Simulation summary

Ru4TiO8 (ruthenium titanium oxide) in No. 12 | OFR2 | computed VBM–CBM gap 0.00 eV
Ba2SrPbPt2O6 in No. 8 | r2SCAN | computed VBM–CBM gap 0.67 eV
chalcopyrite BeSiP2 | HSE06 | computed VBM–CBM gap 1.89 eV
AlBN2 in No. 160 | r2SCAN | computed VBM–CBM gap 3.78 eV
BeCdSeTe in Pmm2, +1.5% biaxial strain in the (100) plane, other dimensions held | PBEsol | computed VBM–CBM gap 0.82 eV
half-Heusler NbRuSb in No. 216, -1.2% (001) biaxial strain | HSEsol | computed VBM–CBM gap 0.92 eV
ZrCuSn intermetallic in No. 187, cell parameters taken from ZrCuGa | HSE06 | computed VBM–CBM gap 0.00 eV
PbTi2O5 (lead titanium oxide) in No. 59, pressurized to 6 GPa | TPSSh | computed VBM–CBM gap 2.56 eV
BaCaPt2N2 in P-4m2 | HISS | computed VBM–CBM gap 0.00 eV
Zr4Te3Se in No. 107 | HSE06+D3(BJ) | computed VBM–CBM gap 0.00 eV
ZnZrN2 (zinc zirconium nitride) in No. 122 | DD-r²SCANH | computed VBM–CBM gap 3.28 eV
PbMg3SSe3 in No. 25 | HSE06 | computed VBM–CBM gap 1.69 eV
CuCNTe in R3m | GW (G₀W₀@HSE06) | computed VBM–CBM gap 2.91 eV
CsKS (cesium potassium sulfide) in No. 166 | r2SCAN | computed VBM–CBM gap 2.46 eV
zinc-blende ZnSe in No. 216, +1% (110) biaxial strain | HSE06 | computed VBM–CBM gap 2.31 eV [measured: unstrained ZnSe (cubic, F-43m): band gap 2.8 eV]
Ir2Si3 (iridium silicide) in No. 194 | PBEsol | computed VBM–CBM gap 0.00 eV